Within DFT-PBEsol, tetragonal BCaPt3 in P4mm is found to have a bulk modulus K of 178 GPa.
monoclinic AgAu2Cu2 in C2/c (ε_biax = +1.5% in the (001) plane) was studied in v2-sregTM, where its mean density of states in a window of roughly ±0.2 eV centred on E_F equals 0.286 states/eV per atom.